DFT results

Compound, Space group, Case, Theory, E_onset (α = 10 μm⁻¹) [eV], 589 nm reflectivity [%], Real part of the complex refractive index at 589 nm, Imaginary refractive index (589 nm), Real part of the complex refractive index at 193 nm, Imaginary refractive index (193 nm)
Hf2SnS4Se2, P3m1, "(0001) biaxial strain, ε = +0.75%", HSE06+D3(BJ), 2.581, 27.63, 3.216, 0.011, 2.504, 1.679
Ba3MoO6, C2/m, -, DFT (r2SCAN), 3.305, 16.89, 2.396, 0.000, 2.333, 0.430